DFT results

compound & space group & system & method & remark & result \\
\hline
In2 O7 Ti2 & #12 & under biaxial strain of -1% in the (001) plane & DFT (r2SCAN) & without LO-TO splitting & highest optical phonon frequency at Γ 893 1/cm \\
Co1 Zn1 Zr1 & #63 & - & HISS & - & Debye temperature from elastic constants 402.4 K \\
ordered Hg0.75Zn0.25Te & #38 & P = 1 GPa & r2SCAN+D4 & doubtful: so small a gap may close between the k-points & calculated energy gap 0.02 eV \\
S2 Se1 Te1 Zn4 & #6 & uniaxially strained by +0.8% along [100] & DFT (r2SCAN) & - & static εr 9.5 \\